Computed values

1. rhombohedral Sc$_{2}$SiTe in #166: PBEsol V/N 22.1 Å³ per atom
2. orthorhombic NiY$_{3}$Si$_{3}$ in #44: r2SCAN V/N 20.4 Å³ per atom
3. tetragonal Ir$_{2}$KSb$_{2}$ in #139: r2SCAN+rVV10 V/N 24.7 Å³ per atom
4. orthorhombic Rb$_{2}$NO$_{2}$Br in #26: HSE06+D3 V/N 23.0 Å³ per atom
5. rhombohedral Bi$_{3}$YK$_{4}$S$_{8}$ in #166: r2SCAN+rVV10 V/N 26.2 Å³ per atom
6. monoclinic AlMg$_{2}$BaSb$_{3}$ in #12: r2SCAN+rVV10 V/N 32.5 Å³ per atom
7. orthorhombic Ti$_{2}$ZrN$_{3}$ in #70: r2SCAN V/N 10.4 Å³ per atom
8. monoclinic Sn$_{2}$AlAgS$_{4}$ in #14: r2SCAN+rVV10 V/N 23.3 Å³ per atom